DFT results

With DD-PBE0 on HSE06 geometries, we obtain for a pair made of a substitutional Be impurity at the Al site and a substitutional Ti impurity at the Al site in aluminum nitride (AlN) (charge +1, spin 1/2, about Cs symmetry, nucleus: Al with 4 N at 1.87 to 1.90 Å, 1.89 Å from the atom with the most spin, mean of 2 alike) (remark: the isotropic part lacks core polarization) an isotropic ²⁷Al hyperfine coupling a of -27.2 MHz and an axial ²⁷Al hyperfine coupling b (A∥ = a + 2b) of 1.06 MHz.